Computed values

At the r2SCAN level, Li2Ag4P6O18·2H2O (#2) shows a C24 of 4.8 GPa, a C25 of -7.5 GPa, a C26 of 4.3 GPa, a C34 of 7.0 GPa, a C35 of -9.4 GPa and a C36 of -0.1 GPa. According to r2SCAN, Nb4SiC3 MAX phase has a C11 of 403 GPa, a C12 of 179 GPa, a C13 of 190 GPa, a C33 of 352 GPa and a C44 of 203 GPa. According to r2SCAN, ScPt6In intermetallic (#123) has a C11 of 303 GPa, a C12 of 176 GPa, a C13 of 178 GPa, a C33 of 299 GPa, a C44 of 96.9 GPa and a C66 of 101 GPa. At the r2SCAN level, the platinum copper germanide Pt4Cu5Ge (#2) shows a C24 of -7.3 GPa, a C25 of 6.9 GPa, a C26 of 6.7 GPa, a C34 of -6.4 GPa, a C35 of -22.3 GPa and a C36 of 4.4 GPa.